Task: estimate the HISS result for a pair made of P substituting for Si and C substituting for O in alpha-quartz SiO2 (net spin 1 μB at charge 0 and 0 μB at charge -1) (remark: such values missed their lab check).
Answer: Franck–Condon shift dFC in charge state 0, from the geometry of charge state -1 1.28 eV, dimensionless Huang–Rhys coupling constant S for the defect relaxing in charge state 0 from its charge -1 geometry 23, effective vibrational energy ħΩ of the charge 0 state along the 0/-1 configuration coordinate 47 meV, Franck–Condon shift dFC in charge state -1, from the geometry of charge state 0 1.28 eV, dimensionless Huang–Rhys coupling constant S for the defect relaxing in charge state -1 from its charge 0 geometry 22 and effective vibrational energy ħΩ of the charge -1 state along the 0/-1 configuration coordinate 49 meV

Q: What does DD-r2SCAN give for a pair made of N substituting for O and N substituting for O in monoclinic HfO2 (#14) (on the O site with 3 Hf neighbours at a mean 2.08 Å and the O site with 3 Hf neighbours at a mean 2.08 Å, net spin 1 μB at charge +3 and 2 μB at charge +2, in a metastable form at charge +2) (remark: it has rearranged away from the named sites; such values missed their lab check)?
A: The Franck–Condon shift dFC in charge state +3, from the geometry of charge state +2 is 1.55 eV, the dimensionless Huang–Rhys coupling constant S for the defect relaxing in charge state +3 from its charge +2 geometry is 42, the effective vibrational energy ħΩ of the charge +3 state along the +3/+2 configuration coordinate is 33 meV, the Franck–Condon shift dFC in charge state +2, from the geometry of charge state +3 is 1.48 eV, the dimensionless Huang–Rhys coupling constant S for the defect relaxing in charge state +2 from its charge +3 geometry is 35 and the effective vibrational energy ħΩ of the charge +2 state along the +3/+2 configuration coordinate is 38 meV.

Q: What does DFT-HSE06 give for a pair made of an interstitial H atom and W substituting for Hf in ordered Hf0.5Zr0.5O2 (#7) (net spin 1 μB at charge 0 and 2 μB at charge -1, in a metastable form at charge -1) (remark: such values missed their lab check)?
A: The Franck–Condon shift dFC in charge state 0, from the geometry of charge state -1 is 1.56 eV, the dimensionless Huang–Rhys coupling constant S for the defect relaxing in charge state 0 from its charge -1 geometry is 41, the effective vibrational energy ħΩ of the charge 0 state along the 0/-1 configuration coordinate is 34 meV, the Franck–Condon shift dFC in charge state -1, from the geometry of charge state 0 is 1.50 eV, the dimensionless Huang–Rhys coupling constant S for the defect relaxing in charge state -1 from its charge 0 geometry is 59 and the effective vibrational energy ħΩ of the charge -1 state along the 0/-1 configuration coordinate is 22 meV.